Simulation summary

Within r2SCAN meta-GGA, a Ga atom (bonded to 4 O; 3.12 Å from the defect) at an O vacancy with two H 4.2 and 7.2 Å away (charge +2; as one H on metal and a hydroxyl; the missing O was bonded to 3 Ga; the metals nearest to the vacant site are Ga at 1.9 Å, Ga at 2.2 Å, Ga at 2.3 Å, Ga at 3.0 Å and Ga at 3.0 Å) in In-Ga-O in the amorphous phase (In:Ga at. ratio 1:5) (remark: such values missed their lab check; a learned potential made the glass) is found to have a C_Q(⁷¹Ga) of 20.3 MHz and an electric field gradient asymmetry parameter of 0.55. A Ga atom (bonded to 4 O at 1.77 to 1.93 Å) in Ga-Zn-O in the amorphous phase (Ga:Zn at. ratio 5:1) (pristine structure from quench run 3) was studied in HSE06 on r2SCAN geometries (remark: such values missed their lab check; a learned potential made the glass), where its C_Q(⁷¹Ga) equals -34.5 MHz. Within LAK on r2SCAN geometries, a Ga atom (bonded to 4 O; 3.34 Å from the defect) at an O vacancy holding one H (charge +1; as H on metal; the missing O was bonded to 3 Ga; nearest metals Ga at 1.7 Å, Ga at 2.1 Å, Ga at 2.3 Å, Ga at 3.3 Å and Ga at 3.3 Å) in Ga2O3 in the amorphous state (remark: such values missed their lab check; a learned potential made the glass; the sign means little, as η is near 1) is found to have a C_Q(⁷¹Ga) of 18.0 MHz. A Ga atom (bonded to 4 O; 2.62 Å from the defect) at an O vacancy holding two H (charge 0; as two H on metals; the missing O was bonded to 3 Ga; nearest metals Ga at 1.9 Å, Ga at 2.3 Å, Ga at 2.7 Å, Ga at 3.0 Å and Ga at 3.3 Å) in amorphous In-Ga oxide (In:Ga = 1:2) was studied in HSE06 on r2SCAN geometries (remark: such values missed their lab check; a learned potential made the glass; includes a lasting rearrangement of the glass; the sign means little, as η is near 1), where its C_Q(⁷¹Ga) equals -19.5 MHz.